DFT results

* wurtzite zinc oxide in P6<sub>3</sub>mc, Mo-for-Zn substitution (MoZn), charge +3, spin 1/2, about Cs symmetry, nucleus: Mo with 5 O at 1.79 to 2.16 Å, part of the defect and with the most spin: DD-PBE0 on HSE06 geometries Voronoi spin population of the atom 0.789 electrons
* diamond cubic silicon, Sn-Pt pair (SnSi–PtSi), charge -1, spin 1/2, about C1 symmetry, nucleus: Si with 1 Pt at 2.31 Å and 3 Si at 2.32 to 2.38 Å, 2.31 Å from the atom with the most spin: HSE06 (remark: sensitive to the k-mesh) Voronoi spin population of the atom 0.141 electrons, integrated s spin density inside the atomic PAW sphere 0.010 electrons, p-projected spin magnetization within the atom's PAW sphere 0.045 electrons, d-orbital spin population in the atom's PAW sphere 0.002 electrons
* β-silicon nitride in P6<sub>3</sub>/m, Ag-for-Si substitution (AgSi), charge 0, spin 3/2, about Cs symmetry, nucleus: Si with 4 N at 1.72 to 1.73 Å, 1.73 Å from the atom with the most spin, the lower in axial coupling's size of 2 such: r²SCAN on HSE06 geometries Voronoi spin population of the atom 0.002 electrons
* ferroelectric orthorhombic hafnium oxide, Zr-Si pair (ZrHf–SiHf), charge +1, spin 1/2, about C1 symmetry, nucleus: Hf with 7 O at 2.05 to 2.32 Å, 3.54 Å from the atom with the most spin: HSE06 (remark: the electron may be partly the host's own) Voronoi spin population of the atom -0.002 electrons, d-orbital spin population in the atom's PAW sphere -0.002 electrons